{"compound": "Ca2AgCu4As3", "space_group": "#21", "system": "Te substituting for As (4-fold site), sublattice concentration 1/9", "method": "LDA", "remark": "doubtful: it includes the strain energy of another functional's geometry", "substitution energy E_sub [eV]": 0.13}
{"compound": "A15 triniobium germanide", "space_group": "#223", "system": "Au substituting for Nb, sublattice concentration 1/24", "method": "PBEsol", "substitution energy E_sub [eV]": -0.09}
{"compound": "La2Pd4Ga3Si", "space_group": "#21", "system": "Cd substituting for Ga (4-fold site), sublattice concentration 1/9", "method": "HSE06", "substitution energy E_sub [eV]": 0.89}
{"compound": "Au13In3", "space_group": "P-6m2", "system": "Cd substituting for In (site 1 of 2), 1 in 6", "method": "PBEsol", "remark": "doubtful", "substitution energy E_sub [eV]": -0.01}